Within harmonic transition-state theory on RPBE//rev-vdW-DF2, scission of surface-bound Al(CH₃)₃Cl into surface-bound Al(CH₃)₂Cl and CH₃ on Ru(0001) (remark: a bond is so stretched that an adsorbate may be little more than its pieces) is found to have a log10 of the rate constant of the forward reaction in s⁻¹ at 200 °C of 10.8, a log10 of the rate constant of the forward reaction in s⁻¹ at 300 °C of 11.1 and a log10 of the rate constant of the forward reaction in s⁻¹ at 400 °C of 11.4.